First-principles data

Y5Si3 (P63/mcm), r2SCAN structure; r²SCAN + spin-orbit coupling; specific Sharvin conductance, (0001) plane 0.197 ×10¹⁵ S/m²; specific Sharvin conductance, (10-10) plane 0.161 ×10¹⁵ S/m²; specific Sharvin conductance, (11-20) plane 0.160 ×10¹⁵ S/m²; specific Sharvin conductance, (10-11) plane 0.191 ×10¹⁵ S/m²
isolated Cr⁰–Tl⁰ atom pair, zero of energy at infinitely separated atoms, lowest electronic state obtained; scalar-relativistic LDA (remark: not checked against measurements; lacks spin-orbit coupling, which matters here); V(r = 1.6 Å) 14.73 eV; V(r = 1.8 Å) 5.731 eV; V(r = 2 Å) 1.614 eV; V(r = 2.2 Å) -0.352 eV; V(r = 2.4 Å) -1.301 eV; V(r = 2.6 Å) -1.656 eV
O vacancy near the amorphous Al2O3/amorphous InGaZnO4 interface, d = 6.4 Å from interface 1 into a-InGaZnO4, first shell 2 In / 2 Zn; HISS (remark: one site in one model; a metastable level in HSE06; the glass itself may hold the carrier; the same calculation in HSE06 missed its lab check); Et − Ev (+1/0), a-InGaZnO4 2.87 eV
reaction Mo(NH)* → Mo* + NH* on Mo/N-terminated β-Mo2N(001); rev-vdW-DF2 (remark: this method puts whole depositions too far uphill; the program warned about an electronic state); ΔEr (each adsorbed species calculated separately) 0.08 eV
gaseous WCl4(NEtMe), name: tetrachloro(ethylmethylamido)tungsten; ωB97M-V//ωB97X-D3(BJ) (remark: not checked against measurements); AEA 2.97 eV
amorphous In-Zn-O with In:Zn = 1:2, In atom (bonded to 5 O; 2.75 Å from the defect) at interstitial H (charge -1; as a hydroxyl; nearest metals Zn at 2.3 Å, Zn at 2.4 Å, Zn at 2.5 Å, In at 2.8 Å and Zn at 3.0 Å); LAK on r²SCAN geometries (remark: such values missed their lab check, which had only other elements; a learned potential made the glass; metals trap two of the electrons, and in HSE06 such forms are almost never as stable as charge +1); ¹¹⁵In NMR quadrupolar coupling parameter C_Q 80 MHz
gas-phase reaction SeCl(NEtMe) → SeCl + NEtMe; ωB97M-V//PBE0-D3(BJ) (remark: not checked against measurements); BDE_298 224.1 kJ mol⁻¹; G(products) − G(reactants) at 298 K and 1 bar 173 kJ mol⁻¹; G(products) − G(reactants) at 500 K and 1 bar 138 kJ mol⁻¹; G(products) − G(reactants) at 700 K and 1 bar 103 kJ mol⁻¹
*CH3CN + *O → *CH2CN + *OH on Ni(111); optB88-vdW//rev-vdW-DF2 (remark: the same calculation in rev-vdW-DF2 missed its lab check); energy barrier measured from the isolated adsorbed reactants 1.29 eV